DFT results

Compound & Case & Method & Remark & Increase in infrared intensity per cell (equivalent single line of the same height) [km/mol] \\
\hline
clean Si$_{0.25}$Ge$_{0.75}$(001)-2×1 slab & gain peak (mostly the Si-H stretch of SiH bonded to two Ge and Si) in the infrared difference spectrum (after less before, reacting groups only, field normal to the surface, 20 cm-1 line width) of the step Si2H6(g) → Si2H5* + H* (at the two atoms of one dimer (bare Si and bare Si)), 2.5 nm² per periodic cell & r2SCAN+rVV10 & not checked against measurements; the product may have lower forms & 11 \\
OH-covered monoclinic HfO$_2$($\bar{1}$11) (2.3 terminal OH nm⁻², 2.3 bridging OH nm⁻²) & gain peak (mostly the O-H stretch of hydrogen-bonded OH bonded to two Hf) in the infrared difference spectrum (after less before, reacting groups only, field normal to the surface, 20 cm-1 line width) of the step O-H* + ZrCl4 → O-ZrCl3* + HCl, 1.3 nm² per periodic cell & r2SCAN+rVV10 & not checked against measurements; the product may have lower forms & 27 \\
SiO$_2$(101) (α-cristobalite, 4.9 single silanols/nm²) & gain peak (mostly the bend of CH bonded to two O) in the infrared difference spectrum (after less before, reacting groups only, field normal to the surface, 20 cm-1 line width) of the step O-HfCl3* + HCOOH → O-HfCl2(O2CH)* + HCl (earlier: HfCl4 binds at O-H and loses Cl as HCl), 1.6 nm² per periodic cell & r2SCAN+rVV10 & not checked against measurements; the product may have lower forms & 64 \\
adsorbate-free wurtzite ZnO(10$\bar{1}$0) & gain peak (mostly the Mo-O stretch of O bonded to Mo) in the infrared difference spectrum (after less before, reacting groups only, field normal to the surface, 20 cm-1 line width) of the step MoO2Cl2 → MoO2Cl* + Cl*, 1.3 nm² per periodic cell & r2SCAN+rVV10 & not checked against measurements; the product may have lower forms & 58 \\
Si(110) slab with a single H atom adsorbed on every top-layer atom & gain peak (mostly the Si-H stretch of SiH bonded to three Si; the lower in wavenumber of 2 such) in the infrared difference spectrum (after less before, reacting groups only, field normal to the surface, 20 cm-1 line width) of the step Si-H* + SiMe3(NMe2) → Si-SiMe3* + HNMe2, 1.3 nm² per periodic cell & r2SCAN+rVV10 & not checked against measurements; the product may have lower forms & 5.4 \\
saturated AlN(10$\bar{1}$0) with one Al–OH bond per topmost Al and one N–H bond per topmost N & gain peak (mostly the C-H stretch of CH3 bonded to N; the higher in wavenumber of 2 such) in the infrared difference spectrum (after less before, reacting groups only, field normal to the surface, 20 cm-1 line width) of the step O-H* + Hf(NMe2)4 → O-Hf(NMe2)3* + HNMe2, 0.9 nm² per periodic cell & r2SCAN+rVV10 & not checked against measurements; noisy force constants; the product may have lower forms & 2.3 \\
(2×2)-O/Ru(0001), 0.25 ML in hcp hollow sites & gain peak (mostly the rock of CH3 bonded to N; the 3rd highest in wavenumber of 3 such) in the infrared difference spectrum (after less before, reacting groups only, field normal to the surface, 20 cm-1 line width) of the step Ti(NMe2)4 → Ti(NMe2)3* + NMe2*, 1.0 nm² per periodic cell & r2SCAN+rVV10 & not checked against measurements; the product may have lower forms & 3.0 \\
hydroxylated hexagonal La2O3(0001), with 10.0 OH per nm² & gain peak (mostly the O-H stretch of weakly hydrogen-bonded OH bonded to three La) in the infrared difference spectrum (after less before, reacting groups only, field normal to the surface, 20 cm-1 line width) of the step O-H* + MoO2Cl2 → O-MoO2Cl* + HCl, 1.2 nm² cell & r2SCAN+rVV10 & not checked against measurements; one of several forms of this termination; the product may have lower forms & 32 \\